hcp Mg (P63/mmc) (+2.25% uniaxial strain along [11-20]) was studied in EAM (force field) (remark: without LO-TO splitting), where its top optical phonon equals 323 cm-1. When unstrained Mg (hcp, P63/mmc) is measured, the highest zone-centre phonon is 7.23 THz, or 241 cm⁻¹ (290 K, Γ3+ mode, from force-constant fit to measured phonon data). Within DFT-PBEsol, orthorhombic Al2 Cd1 Ga2 Mg1 O8 (Imm2) (+2% strain along [100], no Poisson relaxation) is found to have a calculated band gap of 2.66 eV. NaLiNi2O3 (P212121) was studied in PBE+U, where its energy of formation equals -1.37 eV/atom. rhombohedral Au9 Cr2 Pt1 Y6 (R-3) was studied in DFT-PBE, where its lattice constant a equals 8.502 Å and its lattice constant c equals 18.27 Å.